Calculated properties

r²SCAN+D3(BJ) run on S2Sb2Te, nanosheet finished: E_vac − E_CBM = 4.79 eV
r2SCAN run on BaGaPtSn2 (space group I4mm) finished: calculated energy band gap = 0.00 eV
r2SCAN run on CsRbAg2Cd2Se4 (space group P-4m2), 1 + 1 superlattice finished: effective mass of electrons = 0.19 m0
PBEsol run on NiPtTi4 (space group P4/mmm), 1/1 superlattice finished: K0 = 164 GPa
r2SCAN run on BaFeLa2 (space group R3m) finished: density ρ = 5.404 g/cm^3, nearest-neighbor distance averaged over all atoms = 3.098 Å, cell length a = 4.157 Å, lattice parameter c = 29.01 Å, mean Fe–neighbor distance (6 nearest neighbors) = 2.768 Å
r2SCAN run on Au2Cd2Cu2Pd (space group Pmm2), 1/1 superlattice finished: density ρ = 11.54 g/cm^3, nearest-neighbor distance averaged over all atoms = 2.681 Å, cell length a = 3.695 Å, lattice constant b = 4.054 Å, lattice parameter c = 8.189 Å
HSE06 run on Cs2NiPdSe4Tl2 (space group Pmm2), 1/1 superlattice finished: mean atomic volume = 30.6 Å³/atom
r2SCAN run on Cr2Nb5V5 (space group Pmmm), 1/1 superlattice finished: mean atomic volume = 15.0 Å³/atom
rVV10 run on HfTe4V (space group P-3m1), 1/1 superlattice finished: stiffness matrix element C13 = 19.35 GPa, stiffness matrix element C33 = 43.17 GPa, stiffness matrix element C44 = 15.04 GPa, maximum site-projected spin moment = 1.505 μ_B, Poisson's ratio (Hill) = 0.307
r2SCAN run on ORb (space group Cmce) finished: mean atomic volume = 22.1 Å³/atom
optB88-vdW run on CoTi (space group Pm-3m) finished: calculated energy band gap = 0.00 eV [experimental value: band gap 0 eV (a metal, no gap)]
r2SCAN run on AuCd2In2Rh (space group P4mm), 3/3 superlattice finished: density of states N(E) averaged over approximately EF ± 0.4 eV = 0.419 states/eV per atom